First-principles data

amorphous InGaZnO4 (cooled at 3 K/ps), Ga atom (bonded to 5 O; 3.44 Å from the defect) at an O vacancy (charge 0; the missing O was bonded to 1 In and 2 Ga; nearest metals Ga at 1.7 Å, In at 1.9 Å, Ga at 2.4 Å, In at 3.3 Å and Ga at 3.4 Å) | LAK on r2SCAN geometries (remark: such values missed their lab check; a learned potential made the glass) | quadrupole coupling C_Q of ⁷¹Ga: -9.4 MHz
fluorinated monoclinic HfO2(-111), with 18.3 F per nm², ligand transfer F* + B(CH3)3 → CH3* + BF(CH3)2, which hands CH3 to a top Hf atom (originally bonded to 5 F and 3 O), 1.31 nm² cell | r2SCAN+rVV10 (remark: the starting site has a lower form; the surface is metastable, as it has a lower form) | Bader charge of the reacting Hf atom at the transition state: 2.73 e | Bader charge of the reacting F atom at the transition state: -0.83 e | Bader charge of the reacting B atom at the transition state: 2.13 e | Bader charge of the reacting C atom at the transition state: -0.46 e
amorphous SiO₂ film surface with an areal OH density of 4.1/nm², (cyclopentadienyl)indium adsorbed on a full inhibitor layer of (dimethylamino)trimethylsilane (bound by SiMe3(NMe2) + H* → SiC3H9* + C2H7N; 2.8 per nm²), 1.45 nm² cell | transition-state theory on ωB97M-V//r2SCAN+rVV10 (remark: not checked against measurements; one patch of a glass that a learned potential made; the slab has a lower form; with estimated vibrations) | Arrhenius activation energy of molecular desorption (250 °C): 0.41 eV | log10 of the rate constant of molecular desorption in s⁻¹ (150 °C): 11.2 | log10 of the rate constant of molecular desorption in s⁻¹ (250 °C): 12.2 | log10 of the rate constant of molecular desorption in s⁻¹ (350 °C): 12.8
gas-phase ion-pair formation e⁻ + WEtCl5 → WCl5⁻ + C2H5⁺ + e⁻ | ωB97M-V//ωB97X-D3(BJ) (remark: not checked against measurements; far from the other functionals) | thermochemical threshold energy at 0 K: 5.21 eV
0.25 ML O(hcp)/Ru(0001)-(2×2), Si atom (in SiH; bonded to H, and to O and 2 Ru of the surface) of reacted SiH3 (split into SiH2 (on O and Ru) and H (on Ru)), coverage 0.99 per nm² | r2SCAN on r2SCAN+rVV10 geometries (remark: other products may be lower) | Bader charge of Si (ground state): 2.19 e | Bader charge of Si (with the core hole, counting its charge): 1.38 e | adsorbate's gain of Bader electrons with the core hole (which overstates the charge transfer): 1.49
bare Si(001)-2×1, band of the wag of SiH2 bonded to Ge and Si (mixed with the twist of SiH2 bonded to Ge and Si; one mode per cell) at the reacting site after the step Si2H6(g) → Si2H5* + H* (at the two atoms of one dimer (bare Si and bare Ge)), 2.4 nm² cell | DFT-PBEsol (remark: not checked against measurements; the product may have lower forms; rough, from few k-points) | infrared intensity (per cell, summed over both in-plane directions): 350 km/mol
amorphous multicomponent oxide with In, Ga and Zn cations in a mole ratio of 1:1:4, In atom (neighbours O at 2.13, 2.19, 2.21 and 2.33 Å; H at 1.80 Å; nearest metal Zn at 3.07 Å; 1.8 Å from the defect) at interstitial H (charge -1; as H on metal; nearest metals In at 1.8 Å, In at 2.0 Å, Zn at 3.0 Å, Zn at 3.0 Å and Zn at 3.2 Å) | LAK on r2SCAN geometries (remark: such values missed their lab check, which had only other elements; a learned potential made the glass; usually not the lowest form at this charge; includes a lasting rearrangement of the glass) | quadrupole coupling C_Q of ¹¹⁵In: 366 MHz | field-gradient asymmetry η: 0.76
amorphous TiO₂ film surface with an areal OH density of 4.1/nm², reaction OH* + AcOH → OAc* + H2O (AcOH = acetic acid), 1.46 nm² cell | HSE06-D3(BJ)//r2SCAN+rVV10 (remark: not checked against measurements; one patch of a glass that a learned potential made) | reaction energy (from the separated reactants to the adsorbed products): -1.15 eV | reaction energy (from the separated reactants to the separated products): -0.72 eV | desorption energy of the gaseous product: 0.43 eV
bond scission in SiIN(CH₃)₂* yielding SiN(CH₃)₂* + I* on Si-terminated HfSi(210) (axes chosen so that b < c < a) | harmonic transition-state theory on RPBE//rev-vdW-DF2 (remark: no saddle was found on the path) | log10 of the forward rate constant in s⁻¹ (200 °C): 11.5 | log10 of the forward rate constant in s⁻¹ (300 °C): 11.8 | log10 of the forward rate constant in s⁻¹ (400 °C): 12.1 | log10 of the backward rate constant in s⁻¹ (300 °C, per site at unit coverages): 9.5
gas-phase dissociation AlBr3(py)⁺ → AlBr2(py)⁺ + Br, py: pyridine | ωB97M-V//ωB97X-D3(BJ) (remark: not checked against measurements) | dissociation energy at 0 K: 0.93 eV
amorphous In-Ga-O with In:Ga = 1:1, O atom (bonded to 1 In and 2 Ga at 1.85 to 2.09 Å), defect-free, quenched sample 1 | r2SCAN with semicore states (remark: such values missed their lab check; a learned potential made the glass; the sign means little, as η is near 1) | quadrupole coupling C_Q of ¹⁷O: 2.71 MHz
amorphous Al₂O₃ film surface with an areal OH density of 7.2/nm², (1-ethyl-1,4-cyclohexadiene)(ethylbenzene)ruthenium adsorbed, 1.11 nm² cell, gas at 10 Pa | transition-state theory on HSE06-D3(BJ)//r2SCAN+rVV10 (remark: not checked against measurements; one patch of a glass that a learned potential made; the slab has a lower form) | log10 of the equilibrium fractional coverage by the intact molecule, ignoring reactions (250 °C): -2.5